Computed values

Formula, Symmetry, System, Functional, Remark, Result
gas-phase EI fragmentation MoF(NH₂) + e⁻ → [Mo(NH₂)]⁺ + F + 2e⁻, -, -, ωB97M-V//ωB97X-D3(BJ), not checked against measurements, thermochemical threshold energy at 0 K 12.33 eV
"Ru(0001), with a quarter layer of O in hcp hollows (2×2)", -, "Hf atom (bonded to H and 12 C) of intact adsorbed HfCp2Me2, coverage 0.99 per nm²", r²SCAN ΔSCF on r²SCAN+rVV10 geometries, "its lab check passed, but had no case like this; its calibration, in a metal, may not carry over; at best metastable, as a reacted form is lower; less sure for a transition metal in a compound", "core-level Hf 4f7/2 binding energy (from the Fermi level, calibrated to one measured line) 15.96 eV"
dissociation of SiH₃N(C(CH₃)(NCH₃))(CH₃)* into Me-amd* and SiH₃* on Si-terminated NiSi₂(111), -, "Me-amd: N,N'-dimethylacetamidinate", harmonic transition-state theory on RPBE//rev-vdW-DF2, it probably has a faster way to split, "log10 of the backward rate constant in s⁻¹ (300 °C, per site at unit coverages) -0.6; log10 of the reaction probability per collision from the gas (300 °C) -14.0"
AlEt3 adsorbed on bare Mo(110), -, "coverage 0.89 per nm², intact", rev-vdW-DF2, "at best metastable, as a reacted form is lower in r2SCAN+rVV10", shortest bond from adsorbate Al to surface Mo 2.70 Å
a-SiO₂ (4.1 OH/nm²), -, "reaction O-[C5H13O2Si]* + RuCp2 → O-Ru(C5H5)* + [C5H13O2Si]C5H5 (RuCp2 = bis(cyclopentadienyl)ruthenium) at a full inhibitor layer of trimethoxy(propyl)silane (bound by Si(nPr)(OMe)3 + H* → SiC5H13O2* + CH4O; 2.8 per nm²), less one molecule per cell,, 1.45 nm² slab cell, gas phase at 10 Pa", transition-state theory on rev-vdW-DF2//r²SCAN+rVV10, "not checked against measurements; a higher saddle may lie on the way; from a constrained structure, not a true saddle; one patch of a glass that a learned potential made; the slab has a lower form; with estimated vibrations", log10 of the rate constant of the reaction from the adsorbed state in s⁻¹ (250 °C) -24.8
gas-phase reaction [CdMe2]2 → 2 CdMe2, -, -, PBE0-D3(BJ), not checked against measurements; the dimer is a loose pair, dissociation enthalpy at 298 K 10.7 kJ/mol; reaction entropy at 298 K and 1 bar 100 J/(mol K)
aqueous cleavage of the Si-O bond of SiH(OH)2-OSiH3 (a cluster model of hydrogen silsesquioxane) by acid hydrolysis with H3O⁺, -, "explicit solvation by 3 further H2O, 1 mol dm⁻³ etchant, by an associative mechanism", PBE0-D3(BJ)/SMD//B3LYP-D4, "this method missed its lab check; probably too high, as the hydronium must stay beside the bond", "Gibbs energy of the reactant complex relative to the separated reactants (25 °C) 27.8 kJ/mol; Gibbs energy of the first transition state relative to the separated reactants (Si-O forms and H transfer, 25 °C) 84.1 kJ/mol; Gibbs energy of the intermediate relative to the separated reactants (adduct, 25 °C) 80.7 kJ/mol; Gibbs energy of the second transition state relative to the separated reactants (Si-O breaks and H transfer, 25 °C) 80.5 kJ/mol; Gibbs energy of the product complex relative to the separated reactants (25 °C) 41.0 kJ/mol"
gaseous SnF3, -, name: tin trifluoride, ωB97M-V//ωB97X-D3(BJ), -, Sn 5s share of the orbital emptied by vertical ionization 42 %; F 2p share of the orbital emptied by vertical ionization 33 %; Sn 5p share of the orbital emptied by vertical ionization 20 %; share of the orbital emptied by vertical ionization that lies outside the free atoms' occupied shells 5 %; root-mean-square radius of the orbital emptied by vertical ionization 1.7 Å
amorphous Si3N4 with 4.3 NH2 and 4.3 NH per nm², -, "reaction NH2* + BuSH → SBu* + NH3 (BuSH = butanethiol), 1.16 nm² cell, gas at 10 Pa", transition-state theory on r²SCAN+rVV10, this method missed its lab check on sticking probabilities; its edge-sharing tetrahedra may be unusually reactive; one patch of a glass that a learned potential made; the slab has a lower form, Arrhenius activation energy of the reaction from the adsorbed state (250 °C) 1.11 eV; log10 of the prefactor of the reaction from the adsorbed state in s⁻¹ (250 °C) 11.6; log10 of the rate constant of the reaction from the adsorbed state in s⁻¹ (250 °C) 0.9; log10 of the reverse rate constant in s⁻¹ (250 °C) 1.2; log10 of the reaction probability per collision (250 °C) -10.1
gas-phase dissociation Hdmamp → CH2NMe2 + (CH3)2COH, -, parent molecule: 1-dimethylamino-2-methyl-2-propanol, r²SCAN-D4//ωB97X-D3(BJ), not checked against measurements, bond dissociation energy at 0 K 2.83 eV
an O vacancy holding one H in amorphous In2O3, -, -, r2SCAN meta-GGA, a learned potential made the glass; not checked against measurements; in r2SCAN it would probably ionise first at most sites, "standard deviation over sites of the lowest single-hop barrier (charge +1, H moves among the metals) 0.64 eV"
amorphous InGaZnO4 (cooled at 270 K/ps), -, "O atom (bonded to 2 In, 1 Ga and 1 Zn; 3.47 Å from the defect) at an O vacancy holding one H (charge +1; as H on metal; the missing O was bonded to 2 In and 2 Ga; nearest metals Ga at 1.9 Å, In at 2.2 Å, Ga at 2.6 Å, In at 2.8 Å and In at 3.5 Å)", HSE06 on r²SCAN geometries, such values missed their lab check; a learned potential made the glass, quadrupole coupling C_Q of ¹⁷O -2.88 MHz
gaseous AlH(vinyl), -, name: hydrido(vinyl)aluminium, binary-encounter-Bethe (BEB) theory on Hartree-Fock orbitals with an ωB97M-V threshold, not checked against measurements, total electron-impact ionization cross section at 8 eV 0.164 Å²; total electron-impact ionization cross section at 10 eV 0.631 Å²; total electron-impact ionization cross section at 12 eV 1.33 Å²; total electron-impact ionization cross section at 15 eV 2.63 Å²; total electron-impact ionization cross section at 20 eV 4.69 Å²; total electron-impact ionization cross section at 30 eV 7.27 Å²
ferroelectric LiNbO3, R3c, "N on O's site, in the growth that favours it most, with chemical potentials relative to the elements of -1.03 eV for N and -3.54 eV for O", r²SCAN with HSE06 band edges, not checked against measurements, formation energy with Fermi level at valence band top (charge +4) -6.19 eV; formation energy with Fermi level at valence band top (charge +3) -3.87 eV; formation energy with Fermi level at valence band top (charge +2) -1.75 eV; formation energy with Fermi level at valence band top (charge +1) 0.87 eV; formation energy with Fermi level at valence band top (charge 0) 2.88 eV; formation energy with Fermi level at valence band top (charge -1) 4.90 eV
Si substituting for Ni at the coincidence interface of NiAl(110) with Si-terminated 3C-SiC(111), -, "solute at the most compressed of the Ni sites, 1.16 nm² of interface per solute, matching 10:14 surface unit cells, rotated 10.9°, SiC at 1.4% and -0.6% strain", r2SCAN meta-GGA, "not checked against measurements; an idealized interface, with no sites tried inside the SiC", segregation energy from a substitutional site in bulk NiAl (negative if bound) -0.03 eV
reaction CoHCl* + H* → CoCl* + H₂* on the Co(0001) surface, -, -, harmonic transition-state theory on rev-vdW-DF2, "this method missed its lab check on barriers; only an estimate, as no saddle converged", "log10 of the forward rate constant in s⁻¹ (200 °C, per site at unit coverages) 2.2; log10 of the forward rate constant in s⁻¹ (300 °C, per site at unit coverages) 4.4; log10 of the forward rate constant in s⁻¹ (400 °C, per site at unit coverages) 5.9; log10 of the backward rate constant in s⁻¹ (300 °C, per site at unit coverages) 10.1"